Simulation summary

formula & space group & system & method & remark & result \\
\hline
Si$_2$H$_6$* + Br* → SiH$_3$SiH$_2$* + HBr* on Si-terminated tetragonal MoSi$_2$(112) at a precoverage of 6.5 Br/nm² & - & 1.24 nm² cell & harmonic transition-state theory on rev-vdW-DF2 & this method missed its lab check on clean surfaces' barriers; the surface itself rearranges; the layer rearranges into a higher form than its reference, and a lower one may exist; the layer has a lower arrangement that the search missed; the barrier may be too high, as the path starts above the reactants' lowest state & log₁₀(k_−1/s⁻¹), reverse step, per site with θ = 1 for each reacting adsorbate, T = 300 °C 1.9 \\
distorted form of the adsorbate-free c-TaN(100) surface & - & Cl atom (bonded to Si, and to Ta of the surface; one of 3 alike) of intact adsorbed SiCl4, coverage 0.65 per nm² & PBEsol ΔSCF on r2SCAN+rVV10 geometries & not checked against measurements; the thin slab distorts; the surface is metastable, as it has a lower form; partly dissociated, with a bond stretched by over 18%; the slab is probably too thin, so it may be 0.4 eV off; at best metastable, as a reacted form is lower & ΔBE(Cl 2p3/2) vs. Cl bonded to Si in SiCl$_4$(g) (adsorbate-free surface work function Φ added) -3.94 eV \\
clean TiN(100) & - & surface N atom (bonded to 5 Ti, and to Hf of the adsorbate; 0.2 Å above the adsorbate-free surface's top heavy atom) beside intact adsorbed Hf(NEtMe)4, coverage 0.56 per nm² & RPBE ΔSCF on r2SCAN+rVV10 geometries & its lab check passed, but had no case like this & N 1s binding energy (referenced to the Fermi level, calibrated to one measured line) 397.28 eV; ΔE$_B$(N 1s) relative to the substrate line 0.06 eV \\
hydroxylated m-ZrO$_2$($\bar{1}$11) slab with 4.5 bridge-bonded OH per nm² of surface & - & surface Zr atom (bonded to 6 O; 1.2 Å below the adsorbate-free surface's top heavy atom) beside the adsorbed product of the step O-H* + (O)2Zr(C5H5)(NMe2)* → (O)3Zr(C5H5)* + HNMe2 (earlier: ZrCp(NMe2)3 binds at O-H and loses NMe2 as HNMe2, then the grafted group loses NMe2 as HNMe2 to another O-H), coverage 0.75 per nm² & r2SCAN ΔSCF on r2SCAN+rVV10 geometries & its lab check passed, but had no case like this; its calibration, in a metal, may not carry over; the product may have lower forms; less sure for a transition metal in a compound & Zr 3d5/2 BE (vs. E$_{vac}$ of the adsorbate-free surface, one-point calibration to experiment) 186.67 eV \\
amorphous InGaZnO_x (In/Ga/Zn molar ratio 5/1/6) & - & O atom (neighbours In at 2.09 Å (which has 6 O), In at 2.12 Å (3 O), In at 2.17 Å (6 O); 3.52 Å from the defect) at an O vacancy with one H 2.7 Å away (charge -1; as H on metal; the missing O was bonded to 2 In and 2 Zn; the metals nearest to the vacant site are In at 1.7 Å, Zn at 1.9 Å, In at 2.0 Å, Zn at 2.7 Å and Ga at 3.6 Å) & HSE06 on r2SCAN geometries & such values missed their lab check; a learned potential made the glass; it may ionize in a larger cell; metals trap two of the electrons, and in HSE06 such forms are almost never as stable as charge +1 & NQCC C_Q for ¹⁷O 4.67 MHz; EFG asymmetry parameter η 0.24 \\
amorphous HfO2 on monolayer WSe2 & - & Se atom (bonded to 3 W at 2.50 Å; 3.5 Å from the defect's centre; 1.4 Å into the monolayer WSe2 from the other interface) at a Se vacancy (charge -1; spin moment 1 μB; 1.6 Å into the monolayer WSe2 from the interface) in a stack & HSE06 ΔSCF on HSE06+D3(BJ) geometries & atoms' shifts narrowly missed their lab check; one small model of the interface; the mean of any spin-split line & selenium 3d binding-energy shift relative to the mean line inside defect-free monolayer WSe$_2$ -0.56 eV \\
step Ti(CH$_3$)Cl$_3$* + SiH$_3$* → Ti(CH$_3$)Cl$_2$* + SiH$_3$Cl* on the Si/Ti-terminated (131) facet of C54-TiSi$_2$ (axes a < b < c) & - & - & rev-vdW-DF2 & this method missed its lab check; the barrier may be too low, as DFT didn't follow the whole path & reaction barrier referenced to the separately adsorbed reactants 1.53 eV \\
Ni$_3$Al & Pm$\bar{3}$m & L12 structure, in tension along [100], other stresses relaxed & PBEsol & - & minimum acoustic wave modulus ρv_min² (7.5% strain in tension) 15.0 GPa; minimum acoustic wave modulus ρv_min² (10% strain in tension) 5.3 GPa \\
Al$_{0.25}$Ga$_{0.75}$N with Si$_3$N$_4$ films on its polar faces & - & Si atom (bonded to 4 N at 1.68 to 1.89 Å; 3.3 Å from the defect's centre; 5.0 Å into the amorphous Si3N4 from the interface at the N face (000-1) of Al0.25Ga0.75N) at an N vacancy (charge +3; 3.7 Å into the amorphous Si3N4 from the interface at the N face (000-1) of Al0.25Ga0.75N) in a stack & r2SCAN ΔSCF on HSE06 geometries & atoms' shifts narrowly missed their lab check; one small model of the interface; includes a wider rearrangement of the stack; atoms move off their sites; a bond of the stack has broken; the frozen core made Si's shifts 12% too large in test molecules & Si 2p binding energy shift relative to the average inside the defect-free amorphous Si$_3$N$_4$ 1.73 eV \\
2L CaBr$_2$ (CdI$_2$-type) in antiparallel AbC AcB stacking & - & sites lettered from the bottom, anions in capitals & rev-vdW-DF2 & not checked against measurements & computed electronic band gap 4.68 eV \\
amorphous InGaZnO_x (In/Ga/Zn molar ratio 2/1/2) & - & O atom (bonded to 2 In and 1 Ga at 1.86 to 2.10 Å), defect-free, quenched sample 7 & LAK on r2SCAN geometries & such values missed their lab check; a learned potential made the glass & NQCC C_Q for ¹⁷O 5.66 MHz \\
Si-site vacancy at the Si/W-terminated (110) facet of WSi$_2$ (C11b) & - & ideal cut & r²SCAN & this method missed its lab check on pure metals' adatoms; this ideal face wouldn't be stable in equilibrium & migration barrier along [$\bar{1}$10] 0.73 eV; energy barrier to migration at right angles to [$\bar{1}$10] 0.73 eV \\
isolated Co_ad on Cu(100) with a 1/4 ML O adlayer & - & - & RPBE & the same calculation in r2SCAN+rVV10 missed its lab check on metal adatoms; the added element's arrangement is assumed & adatom binding energy relative to the free atom (negative = bound) -3.718 eV \\
OH-terminated α-cristobalite SiO$_2$(101) bearing 4.9 single Si–OH groups per square nanometer & - & O atom (in C10H24N3O3W; bonded to 2 O) of the adsorbed product of the step O-W(NtBu)2(NMe2)* + O3 → O-W(NtBu)2(NMeCH2-OOOH)* (earlier: W(NtBu)2(NMe2)2 binds at O-H and loses NMe2 as HNMe2), coverage 0.61 per nm² & HSE06 ΔSCF on r2SCAN+rVV10 geometries & not checked against measurements; the product may have lower forms; less sure, as electrons probably drifted into a level that the hole pulls down & core-level shift of O 1s with respect to the O bonded to 2 O in gaseous O$_3$ -6.49 eV \\
gaseous SiCl3(OAc) & - & name: (acetato)trichlorosilane & binary-encounter-Bethe (BEB) theory on G0W0 levels//ωB97X-D3(BJ) & not checked against measurements & total ionization cross section at an incident electron energy of 12 eV 0.0470 Å²; total ionization cross section at an incident electron energy of 15 eV 1.65 Å²; total ionization cross section at an incident electron energy of 20 eV 5.98 Å²; total ionization cross section at an incident electron energy of 30 eV 12.5 Å²; total ionization cross section at an incident electron energy of 50 eV 18.2 Å²; total ionization cross section at an incident electron energy of 70 eV 19.5 Å² \\
gas-phase reaction MoCp2 + Si(OH)(OSiH3)3 → MoH(OSi(OSiH3)3)Cp2 & - & second reactant: a molecular model of a lone silanol; surface modeled: silica & transition-state theory with Eckart tunneling on PW6B95-D3(BJ)//ωB97X-D3(BJ) & not checked against measurements; needs a change of spin, so may be far slower; another path, which needs no crossing of spins, may set the rate & log10 k$_{HPL}$ (singlet pathway, T = 100 °C, k in cm³/molecule/s) -18.6; log10 k$_{HPL}$ (singlet pathway, T = 200 °C, k in cm³/molecule/s) -18.4; log10 k$_{HPL}$ (singlet pathway, T = 300 °C, k in cm³/molecule/s) -18.2; log10 k$_{HPL}$ (singlet pathway, T = 400 °C, k in cm³/molecule/s) -18.0 \\
reaction Ru(C2H5)Cp(CO)2* → Ru(CH3CH)Cp(CO)2* + H* on Ru(10-15) precovered with 8.9 O per nm² & - & 1.69 nm² cell & r2SCAN+rVV10//rev-vdW-DF2 & the same calculation in rev-vdW-DF2 missed its lab check on clean surfaces' barriers; the layer has a lower arrangement that the search missed; the layer rearranges into a higher form than its reference, and a lower one may exist; the search may have missed a lower arrangement of the layer; it binds differently on the clean surface & TS energy shift, covered minus clean surface, gas-referenced 2.11 eV \\
Y segregant at the Σ3 (111)[1$\bar{1}$0] STGB in bcc Mo & - & one solute atom per 0.69 nm² & r²SCAN & not checked against measurements & segregation energy to the free surface, referenced to a substitutional solute in bulk Mo, without solute migration to another surface site after cleavage (negative favours segregation) -1.57 eV \\
a free-standing (010) film of 6 cation layers cut from polar orthorhombic (Pca21) HfO2 & - & polar axis c, 2×1 cell, bare, doped with 1 Al for Hf and 1 interstitial H per 53 Å² cell, dopants in the second cation layer at the face with the higher vacuum level before doping & r2SCAN+rVV10 & not checked against measurements & solution energy E$_{sol}$ of Al from corundum and H$_2$O, with release of monoclinic HfO$_2$ -0.555 eV per Al; vacuum-level step of the doped film minus that of the undoped film (each as the originally higher-level face minus the other) -0.35 eV \\
diffusion of the Si vacancy along the coincidence interface of Si-terminated NiSi2(111) with N-terminated TiN(111) & - & matched at 7:12 surface cells, rotated by 10.9°, TiN strained by -2.8% and -2.8% & PBEsol & the same calculation in r2SCAN missed its lab check; an idealized interface & migration barrier along [$\bar{1}$01] 1.10 eV; migration barrier along [1$\bar{2}$1] 1.10 eV; lowest-direction migration energy relative to bulk -0.14 eV; migration barrier in the easiest direction minus the bulk's, plus the segregation energy -0.21 eV \\
gaseous Mo(CO)2(NO) & - & name: dicarbonyl(nitrosyl)molybdenum & binary-encounter-Bethe (BEB) theory on G0W0 levels//ωB97X-D3(BJ) & not checked against measurements & peak total electron-impact ionisation cross-section 16.0 Å²; electron energy at the ionization cross section maximum 82 eV \\
a-InZnO (In:Zn = 1:2) & - & In atom (with a share of the trapped electrons; neighbours O at 2.22, 2.23 and 2.26 Å; nearest metal Zn at 2.87 Å; 4.03 Å from the defect) at an O vacancy holding one H (charge -1; as H on metal; the missing O was bonded to 4 Zn; nearest metals Zn at 1.7 Å, Zn at 1.8 Å, Zn at 2.3 Å, Zn at 3.2 Å and Zn at 3.4 Å) & LAK ΔSCF on r2SCAN geometries & not checked against measurements; a learned potential made the glass; it may ionize in a larger cell; metals trap two of the electrons, and in HSE06 such forms are almost never as stable as charge +1; includes a lasting rearrangement of the glass; without the cell's charged background, about 0.2 eV higher per unit of positive charge & In 3d BE shift vs. mean In BE of the defect-free film -0.27 eV \\
aminated monoclinic HfO2(001), with 3.8 bridging NH2 and 3.8 bridging OH per nm² & - & Cl atom (bonded to N of the surface) of reacted Cl2 (split into Cl (on Hf) and Cl (on N)), coverage 0.95 per nm² & HSE06 ΔSCF on r2SCAN+rVV10 geometries & its lab check passed, but had no case like this; the surface is metastable, as it has a lower form; other products may be lower; less sure, as electrons probably drifted into a level that the hole pulls down & Cl 2p3/2 BE (vs. E$_{vac}$ of the adsorbate-free surface, one-point calibration to experiment) 204.46 eV \\
zircon (ZrSiO$_4$) & - & Va$_\text{O}$-H$_\text{i}$ complex, charge -2, spin 1/2, about C1 symmetry, nucleus: Zr with 1 H at 2.02 Å and 7 O at 2.11 to 2.33 Å, 3.15 Å from the atom with the most spin & PBEsol on HSE06 geometries & not checked against measurements & ⁹¹Zr quadrupole coupling constant C$_Q$ 21.7 MHz \\